crystal; system; method; remark; relative energy with respect to the wurtzite film [meV per formula unit]
layered hexagonal (held flat) ZnO with Ca on 25% of the cation sites; clamped to the wurtzite phase's (0001) plane at 0% biaxial strain, one quasi-random Zn36Ca12O48 cell; r2SCAN+rVV10; not checked against measurements; 154.7
planar-constrained hexagonal h-AlN doped with Hf on 6.25% of cation sites and charge-balanced by 2.08% cation vacancies; in-plane lattice fixed to that of wurtzite (0001) at +2% biaxial strain, one Al₄₄Hf₃N₄₈ special quasirandom structure; DFT (PBEsol); not checked against measurements; 190.9
layered hexagonal AlN co-doped with 16.7 cat% Ca and 16.7 cat% Si, held flat; in-plane lattice fixed to that of wurtzite (0001) at +1% biaxial strain, one Al₃₂Ca₈Si₈N₄₈ special quasirandom structure; DFT (r2SCAN); not checked against measurements; 429.1
layered hexagonal AlN co-doped with 8.33 cat% Mg and 8.33 cat% Zr, held flat; in-plane lattice fixed to that of wurtzite (0001) at 0% biaxial strain, one Al₄₀Mg₄Zr₄N₄₈ special quasirandom structure; DFT (r2SCAN); not checked against measurements; 328.2
layered hexagonal AlN co-doped with 16.7 cat% Zn and 16.7 cat% Ti, held flat; in-plane lattice fixed to that of wurtzite (0001) at 0% biaxial strain, one Al₃₂Zn₈Ti₈N₄₈ special quasirandom structure; DFT (r2SCAN); not checked against measurements; 334.5
layered hexagonal AlN co-doped with 8.33 cat% Zn and 8.33 cat% Zr, held flat; in-plane lattice fixed to that of wurtzite (0001) at 0% biaxial strain, one Al₄₀Zn₄Zr₄N₄₈ special quasirandom structure; r2SCAN+rVV10; not checked against measurements; 357.0
layered hexagonal AlN co-doped with 16.7 cat% Zn and 16.7 cat% Zr, held flat; in-plane lattice fixed to that of wurtzite (0001) at -3% biaxial strain, one Al₃₂Zn₈Zr₈N₄₈ special quasirandom structure; DFT (PBEsol); not checked against measurements; 473.0
layered hexagonal AlN co-doped with 8.33 cat% Ca and 8.33 cat% Hf, held flat; in-plane lattice fixed to that of wurtzite (0001) at 0% biaxial strain, one Al₄₀Ca₄Hf₄N₄₈ special quasirandom structure; DFT (PBEsol); not checked against measurements; 322.0
layered hexagonal (held flat) GaN with In on 16.7% of the cation sites; clamped to the wurtzite phase's (0001) plane at -2% biaxial strain, one quasi-random Ga40In8N48 cell; DFT (PBEsol); not checked against measurements; 610.6